At the DFT-r2SCAN level, ScYSi₃ [Fmmm] shows a theoretical density of 3.76 g/cc, an E_hull (compound itself excluded from the hull) of 63 meV atom⁻¹, an atomisation energy per atom of 5.10 eV per atom and a N(EF) of 0.31 per eV per atom.
According to DFT-r2SCAN, Na7Li5O6 [C2] has a theoretical density of 2.33 g/cc, an E_hull (compound itself excluded from the hull) of 88 meV atom⁻¹ and an atomisation energy per atom of 3.33 eV per atom.
At the DFT-r2SCAN level, KTaB₂O₆ [R-3] shows a theoretical density of 4.47 g/cc and an atomisation energy per atom of 6.59 eV per atom.
According to r²SCAN+U, Sr2CoTiO6 [Fm-3m] has a theoretical density of 5.60 g/cc and an E_hull (compound itself excluded from the hull) of 39 meV atom⁻¹.
At the DFT-PBE level, CsCr2Cl6 [Fd-3m] shows a theoretical density of 2.93 g/cc, an E_hull (compound itself excluded from the hull) of 63 meV atom⁻¹, an atomisation energy per atom of 3.25 eV per atom and a N(EF) of 0.47 per eV per atom.
At the r²SCAN+rVV10 level, GdSiTe₃ [C2/m] shows a theoretical density of 5.52 g/cc and an atomisation energy per atom of 4.19 eV per atom.
According to r²SCAN+rVV10, In₂Se₂S [R-3m] has a theoretical density of 5.69 g/cc, an E_hull (compound itself excluded from the hull) of 34 meV atom⁻¹ and an atomisation energy per atom of 3.43 eV per atom.
According to r²SCAN+rVV10, Ca4Se3Cl2 [C2/m] has a theoretical density of 3.13 g/cc, an E_hull (compound itself excluded from the hull) of 52 meV atom⁻¹ and an atomisation energy per atom of 4.62 eV per atom.
According to r²SCAN+rVV10, CsAuCl6 [R-3m] has a theoretical density of 3.95 g/cc, an E_hull (compound itself excluded from the hull) of 117 meV atom⁻¹ and an atomisation energy per atom of 2.40 eV per atom.
At the r²SCAN+U+rVV10 level, CrVCl4 [C2/c] shows a theoretical density of 3.05 g/cc and an E_hull (compound itself excluded from the hull) of 7 meV atom⁻¹.
At the r²SCAN+U level, CrPdNaF₆ [P4₂nm] shows a theoretical density of 4.25 g/cc.
According to r²SCAN+rVV10, GeAs₄Se [P3m1] has a theoretical density of 5.51 g/cc, an E_hull (compound itself excluded from the hull) of 31 meV atom⁻¹, an atomisation energy per atom of 3.24 eV per atom and a N(EF) of 0.09 per eV per atom.
According to r²SCAN+rVV10, half-Heusler SnInLi has a theoretical density of 5.34 g/cc, an E_hull (compound itself excluded from the hull) of -56 meV atom⁻¹ and an atomisation energy per atom of 2.87 eV per atom.
According to DFT-PBE, TaTi₂B₆ [P6/mmm] has a theoretical density of 7.19 g/cc, an E_hull (compound itself excluded from the hull) of -1 meV atom⁻¹, an atomisation energy per atom of 7.19 eV per atom and a N(EF) of 0.23 per eV per atom.
According to DFT-PBEsol, Mg3Ni2Al2O8 [C2/m] has a theoretical density of 4.47 g/cc.
At the DFT-r2SCAN level, Ti₄ZrN₅ [C2/m] shows a theoretical density of 5.83 g/cc, an E_hull (compound itself excluded from the hull) of 36 meV atom⁻¹, an atomisation energy per atom of 6.74 eV per atom and a N(EF) of 0.41 per eV per atom.